Calculated properties

Formula; Symmetry; Case; Theory; Remark; Result
La₂Fe₃; P3̄m1, #164; (101̄0) slab, 3.5 Å film; HISS; -; "electronic density of states near the Fermi level (within about 0.2 eV) 0.348 states/eV per atom; spin polarization near the Fermi level -15.69 %; maximum spin magnetic moment on a single atom 2.761 Bohr magnetons"
LaCo₂; P6/mmm, #191; (112̄0) slab, 3.9 Å film; DFT (r2SCAN); -; "electronic density of states near the Fermi level (within about 0.2 eV) 0.831 states/eV per atom; spin polarization near the Fermi level -42.57 %; maximum spin magnetic moment on a single atom 1.711 Bohr magnetons"
Ba₂IrO₆; Fm3̄m, #225; -; hybrid DFT (HSE06); -; electronic density of states near the Fermi level (within about 0.2 eV) 0.517 states/eV per atom
IrRhZn₄Si₂; P6̄m2, #187; (112̄0) slab, 4.0 Å film; hybrid DFT (HSE06); -; electronic density of states near the Fermi level (within about 0.2 eV) 0.465 states/eV per atom
Ru; Fm3̄m, #225; (1 1 0) slab, 12.0 Å film; DFT (r2SCAN); -; electronic density of states near the Fermi level (within about 0.2 eV) 1.107 states/eV per atom
YZrSe3; P21/m; (010) surface, 5.7 Å film; v2-sregTM; -; electronic density of states near the Fermi level (within about 0.2 eV) 0.517 states/eV per atom
wurtzite MnTe; -; -; DFT-PBEsol; "not the ground state; doubtful"; electronic density of states near the Fermi level (within about 0.2 eV) 0.562 states/eV per atom
Zr₃O; -; film, in (101̄0) orientation,, about 8 Å thick, with N for the outermost O; DFT-PBEsol; -; electronic density of states near the Fermi level (within about 0.2 eV) 0.862 states/eV per atom
Hf₂CSn; R3m, #160; (112̄0) slab, 9.9 Å film; r²SCAN+SOC; -; electronic density of states near the Fermi level (within about 0.2 eV) 0.524 states/eV per atom
TiPo; P6₃/mmc, #194; (101̄0) slab, 9.7 Å film; DFT (LDA); -; electronic density of states near the Fermi level (within about 0.2 eV) 1.358 states/eV per atom
LaYAg₂; P4/mmm, #123; -; SCAN+rVV10; -; "electronic density of states near the Fermi level (within about 0.2 eV) 0.711 states/eV per atom; mean Fermi speed 4.719 10⁵ m/s"
Y₂RuF₂; I4/mmm, #139; (1 0 0) slab, 7.0 Å film; DFT (r2SCAN); -; electronic density of states near the Fermi level (within about 0.2 eV) 0.166 states/eV per atom
VCr; Fd-3m; (111) surface, 10.0 Å film; DFT-PBEsol; -; electronic density of states near the Fermi level (within about 0.2 eV) 1.078 states/eV per atom
Sc₂HfGe₂; P4/mbm, #127; (1 0 0) slab, 7.1 Å film; DFT-PBEsol; -; electronic density of states near the Fermi level (within about 0.2 eV) 1.522 states/eV per atom
SrCo₂Sb₂; I4/mmm, #139; (1 0 1) slab, 8.0 Å film; hybrid DFT (HSE06); -; "electronic density of states near the Fermi level (within about 0.2 eV) 0.210 states/eV per atom; spin polarization near the Fermi level 35.06 %; maximum spin magnetic moment on a single atom 1.991 Bohr magnetons"
La3Cu2Sn2; Immm; (100) surface, 4.4 Å film; hybrid DFT (HSE06); -; "electronic density of states near the Fermi level (within about 0.2 eV) 0.479 states/eV per atom; spin polarization near the Fermi level 43.21 %; maximum spin magnetic moment on a single atom 0.083 Bohr magnetons"